DFT results

Q: What does r2SCAN give for a (001)-oriented surface of Ba4ZrN4 (P-1, #2) (Ba-terminated, with BaN2 beneath) (remark: The ionisation energy lies outside the usual range, so it may be wrong)?
A: The calculated surface electronic gap is 0.13 eV.

Task: estimate the r²SCAN+rVV10 result for the (11-1) surface of V2Te9 (C2/c) (ending in Te over Te and Te).
Answer: calculated surface electronic gap 0.45 eV

Task: estimate the r²SCAN+rVV10 result for the (11-20) surface of CdZnSe2 (R3m) (ending in CdZnSe2 over CdZnSe2).
Answer: calculated surface electronic gap 1.18 eV

Task: estimate the r2SCAN result for a (11-1)-oriented surface of Lu5Ru2O12 (C2/m, #12) (Lu-terminated, with 2 O beneath).
Answer: calculated surface electronic gap 0.00 eV

Task: estimate the r²SCAN+U result for a (10-12)-oriented surface of SrMgCoF6 (P-31c, #163) (terminated by 2 F, with 2 F and MgCo beneath).
Answer: calculated surface electronic gap 3.83 eV

Q: What does r²SCAN+U give for a (100)-oriented surface of FeSO4 (Pnma, #62) (terminated by half a layer of Fe, with 3 O beneath)?
A: The calculated surface electronic gap is 3.20 eV.

Q: What does r2SCAN give for a (001)-oriented surface of Sr5Ge2N6 (C2/c, #15) (Sr-terminated, with N beneath)?
A: The calculated surface electronic gap is 1.19 eV.

Task: estimate the r²SCAN+U+rVV10 result for a (001)-oriented surface of Cs2MnBr4 (Pnma, #62) (Cs-terminated, with 2 Br beneath).
Answer: calculated surface electronic gap 3.95 eV

Task: estimate the r²SCAN+U result for a (110)-oriented surface of CaV2O4 (C222_1, #20) (O-terminated, with 2 V beneath).
Answer: calculated surface electronic gap 0.97 eV

Task: estimate the r²SCAN+rVV10 result for a (001)-oriented surface of Ba3Al2As4 (Pnma, #62) (As-terminated, with 2 Al beneath).
Answer: calculated surface electronic gap 1.43 eV

Task: estimate the r2SCAN result for a (001)-oriented surface of Zn3MnSe4 (I-42m, #121) (terminated by half a layer of Zn, with 2 Se beneath).
Answer: calculated surface electronic gap 1.86 eV

Q: What does r²SCAN+rVV10 give for a (01-15)-oriented surface of Ga2S3 (R-3m, #166) (S-terminated, with Ga2S beneath)?
A: The calculated surface electronic gap is 0.51 eV.